Calculated properties

At the MACE-MPA-0 (machine-learned potential) level, rhombohedral Li8WO6 (R-3) (+1.5% (0001) biaxial strain) shows a strain energy of 2.584 meV atom⁻¹ and a mean biaxial stress (tension positive) of 2.982 GPa. At the DFT-PBEsol level, tetragonal Ge9Si (I-4m2) (shear strain of +1.5% between the [100] and [001] directions) shows a strain energy of 0.980 meV atom⁻¹ and a τ_shear of 0.929 GPa. At the PET-OMAD-S (machine-learned potential) level, Ga5As3Sb2 (Cm) (-2.25% biaxial strain in the (001) plane) shows a strain energy of 8.213 meV atom⁻¹ and a mean biaxial stress (tension positive) of -2.424 GPa. According to DFT-r2SCAN, monoclinic SnGe2Si2 (Cm) (+0.5% (001) biaxial strain) has a strain energy of 0.525 meV atom⁻¹ and a mean biaxial stress (tension positive) of 0.745 GPa. According to SevenNet-0 (machine-learned potential), monoclinic Ge2STe (Cm) (uniaxial strain ε = -1.2% along [100]) (remark: doubtful: it relaxed to a cell whose proportions differ from the given one's by over 8%) has a strain energy of 0.299 meV atom⁻¹ and a longitudinal stress in uniaxial tension (+) or compression (−) of -0.184 GPa. According to DFT-r2SCAN, Bi2Ru2O7 pyrochlore (-1.5% (110) biaxial strain) has a strain energy of 6.890 meV atom⁻¹ and a mean biaxial stress (tension positive) of -5.756 GPa. According to CHGNet 0.3.0 (machine-learned potential), cubic FeAl (Pm-3m) (+2% (001) biaxial strain) has a strain energy of 3.977 meV atom⁻¹ and a mean biaxial stress (tension positive) of 2.611 GPa. At the DFT-PBE level, InSb-I (uniaxial strain ε = +1% along [001]) shows a strain energy of 0.372 meV atom⁻¹ and a longitudinal stress in uniaxial tension (+) or compression (−) of 0.346 GPa. According to PET-MAD-S 1.6 (machine-learned potential), orthorhombic GeSi5 (Imm2) (shear strain of +2.4% between the [100] and [001] directions) has a strain energy of 2.729 meV atom⁻¹ and a τ_shear of 1.679 GPa. According to PET-OMAD-S (machine-learned potential), hexagonal LaNi2Si3 (P6/mmm) (+1.6% (0001) biaxial strain) has a strain energy of 5.435 meV atom⁻¹ and a mean biaxial stress (tension positive) of 3.574 GPa. According to PET-OMAD-S (machine-learned potential), a two-dimensional structure of SnGeSe4 (-2.4% equibiaxial in-plane strain) has a strain energy of 12.78 meV atom⁻¹ and a mean in-plane 2D stress (positive = tensile) of -2.272 N/m. At the DFT-PBE level, wurtzite ZnS (P63mc) (-1% biaxial strain in the (0001) plane) shows a strain energy of 2.022 meV atom⁻¹ and a mean biaxial stress (tension positive) of -1.479 GPa. According to PET-MAD-S 1.6 (machine-learned potential), monoclinic Ta2Nb4AsP5 (Cm) (+2% strain along the [010] axis, no transverse cell relaxation) has a strain energy of 5.669 meV atom⁻¹ and a longitudinal stress in uniaxial tension (+) or compression (−) of 5.571 GPa. According to DFT-PBE, Cs2PbSnBr6 (P4/mmm) (+2.4% biaxial strain in the (110) plane, other dimensions held) has a strain energy of 6.089 meV atom⁻¹ and a mean biaxial stress (tension positive) of 0.912 GPa. At the DFT-PBEsol level, trigonal KZnLaH6 (P3m1) (shear strain of +3% between the [0001] and [1-100] directions) shows a strain energy of 1.145 meV atom⁻¹ and a τ_shear of 1.111 GPa. According to MACE-MPA-0 (machine-learned potential), YbSi (Cmcm) (+1.6% uniaxial strain along [100]) has a strain energy of 1.564 meV atom⁻¹ and a longitudinal stress in uniaxial tension (+) or compression (−) of 1.373 GPa.